Simulation summary

Within DFT (LDA), a (10-10) surface slab of Ti6CuTe2 (~12 Å thick, indexed on the ordered crystal's axes, outermost Ti replaced by V) is found to have a calculated band gap of 0.0 eV.
Cu substituting for Pt (site 4 of 4) in Ti4Pt4Ge3Si (R3m) (1 in 12) was studied in hybrid DFT (HSE06) (remark: doubtful: the cells may be in different spin or electronic states, so their differences needn't come from the stated change), where its calculated widest band gap in the vicinity of the Fermi level equals 1.029 eV, its total spin magnetic moment of the cell equals 0.500 μB and its largest local magnetic moment (spin contribution) equals 0.102 μB.
The (100) surface plane of tetragonal Ta4Co5 (I4/mmm) (4.0 Å slab) was studied in DFT (PBEsol), where its surface energy σ equals 3.3 J m⁻².
Within r2SCAN+rVV10, Cu substituting for Pd (Cu_{Pd}) (next to 6 Ca and 3 Sn) in trigonal CaPdSn (P31m) (1 out of 9) is found to have a N(E) within ~0.4 eV of E_F of 0.460 states/eV per atom.
A nanosheet of rhombohedral In2ZrI6 (R-3) (4-layer slab) was studied in DFT (LDA), where its IP equals 5.6 eV.
A neutral Tl vacancy (site 2 of 2) in Tl2O (R-3m) (24-atom cell) was studied in rVV10 (remark: doubtful: the moment doesn't fit the electron count, so bands are partly filled on this k-mesh), where its total spin magnetic moment of the cell equals 0.852 μB and its largest local magnetic moment (spin contribution) equals 0.146 μB.
orthorhombic Li3TaNb2Co3Al3 (Imm2) was studied in r2SCAN+rVV10, where its calculated band gap equals 0.8 eV.
Zn substituting for Ga (next to 1 As and 3 Sb) in In5Ga2As3Sb4 (Cm) (1 in 6) was studied in DFT (r2SCAN), where its lattice parameter a equals 7.620 Å, its cell parameter along the b axis equals 4.406 Å, its c-axis length equals 25.51 Å, its doped-site bond distance d_avg, averaged over the 4 nearest neighbours equals 2.603 Å and its per-atom volume change ΔV/V_0 equals -0.429 %.
VWCo2Ge2 (Pmn21) was studied in DFT (PBEsol), where its E_f equals -0.2 eV per atom.
Within DFT (r2SCAN), Ga substituting for Ge (Ga_{Ge}) in monoclinic GeSi2O6 (C2/c) (1 out of 4) is found to have a total spin magnetic moment of the cell of 1 μB and a largest local magnetic moment (spin contribution) of 0.149 μB.
triclinic SrAgAuSiTe3Se (P1) was studied in SG4 (remark: doubtful: the cell and its end members may not have kept one structure), where its enthalpy of mixing ΔH_mix from the P1 end members SrAg2SiTe3Se and SrAu2SiTe3Se equals -9.447 meV per atom.
monoclinic ordered Au2Zn0.5Cd0.5SiSe4 (Pm) was studied in hybrid DFT (HSE06), where its cell volume per atom equals 26 Å³/atom.
Within DFT (r2SCAN), MgAg2SnSe4 (C2) is found to have a directional harmonic mean hole mass ⟨1/m_h*⟩⁻¹ of 0.308 m0 and a median energy of optical transitions of 4.631 eV.
Within DFT (r2SCAN), the (100) surface plane of orthorhombic Co3Ga2Ge2 (Immm) (7.8 Å slab) is found to have an average nearest-neighbour interatomic distance of 2.357 Å, a slab thickness d between the centres of the outermost atoms of 6.394 Å and a shortest interatomic distance of 2.284 Å.
A sheet of AlPSiS (P3m1) (2 layers) was studied in PET-OMat-S+D3(BJ) (machine-learned potential), where its cleavage energy E_cl equals 0.3 J m⁻².
Within r2SCAN+D3(BJ), neutral interstitial O (O_{i}) in monoclinic BaH2O7Br2 (C2/c) (24 atoms per supercell, pure elements as reference) is found to have a ΔE_f of 1.0 eV.
Within DFT (PBEsol), the (010) surface plane of triclinic Ag5In2Sn2 (P-1) (10.2 Å slab) is found to have a vacuum work function of 4.1 eV.
monoclinic Li3RuO4 (P2/c) was studied in PBEsol+DMFT, where its largest lasting magnetic moment of any d shell in the paramagnetic regime equals 2.302 μB and its max. d-shell μ_inst equals 2.624 μB.
A neutral Mn antisite on the Al site (Mn_{Al}) (next to 8 Cu and 4 Zn) in tetragonal MnCu4ZnAl2 (P4/mmm) (32 atoms per supercell, pure elements as reference) was studied in DFT (r2SCAN) (remark: doubtful: it includes the strain energy of another functional's geometry), where its ΔE_f equals 0.8 eV.
Within DFT (r2SCAN), CdFeGe2O6 (C2/c) is found to have an E_f of -1.7 eV per atom.
The (110) surface plane of orthorhombic SrSn4 (Cmcm) (18.3 Å slab) was studied in DFT (PBEsol), where its vacuum work function equals 3.4 eV.
tetragonal ordered MgSe0.5Te0.5 (I-42d) was studied in DFT (r2SCAN), where its G_Hill equals 15.75 GPa, its Young's modulus (Voigt–Reuss–Hill average) equals 42.19 GPa, its elastic stiffness constant C11 equals 55.88 GPa, its elastic stiffness constant C12 equals 37.61 GPa, its elastic stiffness constant C13 equals 37.63 GPa and its elastic stiffness constant C33 equals 55.70 GPa.
Within vdW-DF-C09, S substituting for O (S_{O}) (site 1 of 4) in orthorhombic Sc2PbZrO6 (Pmn21) (1 out of 24) (remark: doubtful: it includes the strain energy of another functional's geometry) is found to have a substitution energy of 3.6 eV.
Within DFT (PBEsol), the (110) surface plane of tetragonal Pt4Au5 (I4/mmm) (18.1 Å slab) is found to have a calculated band gap of 0.0 eV.
The (100) surface plane of tetragonal PtAgCu2 (I4/mmm) (4.0 Å slab) was studied in hybrid DFT (HSE06) (remark: doubtful: it includes the strain energy of another functional's geometry), where its surface energy σ equals 1.3 J m⁻².
Within DFT (r2SCAN), ZnCN2 (R-3m) (remark: doubtful) is found to have a directional harmonic mean hole mass ⟨1/m_h*⟩⁻¹ of 0.868 m0.
The (10-10) surface plane of rhombohedral IrNi (R-3m) (3.8 Å slab) was studied in DFT (r2SCAN), where its calculated band gap equals 0.0 eV.
Br substituting for I (Br_{I}) (next to 1 Ca and 2 Cd) in monoclinic CaCdI4 (C2/m) (1 out of 24) was studied in DFT (LDA) (remark: doubtful: it includes the strain energy of another functional's geometry), where its substitution energy equals -0.4 eV.
Within hybrid DFT (HSE06), the (010) surface plane of monoclinic Co7Ga3 (C2/m) (4.0 Å slab) (remark: doubtful: the cells may be in different spin or electronic states, so their differences needn't come from the stated change) is found to have a vacuum work function of 4.3 eV.
The (10-10) surface plane of hexagonal WCoGe (P-62m) (15.6 Å slab) was studied in HSE12s (remark: doubtful: it includes the strain energy of another functional's geometry), where its surface energy σ equals 1.6 J m⁻².
Within PET-OMAD-S (machine-learned potential), YPdSn (P-62m) is found to have an elastic stiffness constant C44 of 55.74 GPa and a Poisson's ratio (Voigt–Reuss–Hill average) of 0.325.
A neutral Nb vacancy (V_{Nb}) in tetragonal Nb2In (I4/mmm) (27-atom host supercell, Nb-rich regime) was studied in DFT (r2SCAN), where its ΔE_f equals 2.2 eV.